[LAK on r²SCAN geometries] InGaZnO4 quenched into the amorphous state at 270 K ps⁻¹, In atom (bonded to 6 O at 2.08 to 2.33 Å), pristine structure from quench run 6 (remark: such values missed their lab check, which had only other elements; a learned potential made the glass): quadrupole coupling C_Q of ¹¹⁵In = 145 MHz